Computed values

Formula & Symmetry & Theory & Magnetic moment [μB per atom] \\
\hline
Sn$_{4}$Cu$_{4}$Ti$_{3}$ & Immm & r2SCAN & 0.2 \\
RhTiGe & Ima2 & r2SCAN & 0.2 \\
CuScTeO6 & P42nm & r2SCAN & 0.0 \\
PaCeN$_{2}$Te & I4mm & r2SCAN & 0.2 \\
ZnFeGe & Pmmm & r2SCAN & 0.0 \\
Sc2CoNi2 & Immm & r2SCAN & 0.0 \\
C$_{9}$H$_{11}$CuNO$_{3}$ & P$\bar{1}$ & r2SCAN+rVV10 & 0.0 \\
MnBi$_{2}$SbO$_{8}$ & Cmmm & r2SCAN+U & 0.0 \\
PuSbTe & P4/nmm & r2SCAN+rVV10 & 0.0 \\
GaFe$_{15}$Ge$_{4}$ & P4/mmm & r2SCAN & 1.9 \\
AuYb$_{4}$LiO$_{8}$ & Cmmm & r2SCAN & 0.0 \\
Ir$_{4}$FeY$_{2}$Ge$_{3}$ & P$\bar{4}$m2 & r2SCAN & 0.0 \\
KEu2I5 & P21/c & r2SCAN+rVV10 & 1.8 \\
Rh$_{2}$CrNa$_{3}$Se$_{6}$ & C2/m & r2SCAN & 0.0 \\
Cu$_{6}$LuO$_{8}$ & Fm$\bar{3}$m & r2SCAN & 0.1 \\
PuLi$_{2}$NaCl$_{8}$ & P$\bar{1}$ & r2SCAN+rVV10 & 0.2 \\
SrAg2CrF8 & P2/m & r2SCAN+U & 0.2 \\
LaAmZr2O7 & Imma & r2SCAN & 0.5 \\
V$_{2}$Sc & I4/mmm & r2SCAN & 0.0 \\
LaYFe4 & F-43m & r2SCAN & 1.3 \\
YCr$_{3}$B$_{4}$O$_{12}$ & R32 & r2SCAN+U & 0.5 \\
MnCeTlS$_{3}$ & Pnma & r2SCAN & 0.0 \\
PtLa$_{2}$Si$_{2}$ & C2/m & r2SCAN & 0.1 \\
Au$_{2}$MnF$_{8}$ & P2$_{1}$/c & r2SCAN+U & 0.0 \\
Fe$_{3}$CrMo$_{2}$ & R$\bar{3}$m & r2SCAN & 0.0 \\
VMgKF$_{6}$ & Imma & r2SCAN+U & 0.0 \\
V$_{4}$SbTe$_{8}$ & F$\bar{4}$3m & r2SCAN+rVV10 & 0.6 \\
EuFeP2O7 & P-1 & r2SCAN+U & 0.3 \\
Ni$_{3}$Ti$_{3}$Ge$_{2}$Si & P$\bar{6}$2m & r2SCAN & 0.0 \\
InCeBa$_{3}$S$_{6}$ & R$\bar{3}$c & r2SCAN+rVV10 & 0.0 \\
ZnAg$_{2}$SbS$_{4}$ & I$\bar{4}$ & r2SCAN & 0.1 \\
Co$_{3}$W & I4/mmm & r2SCAN & 0.0 \\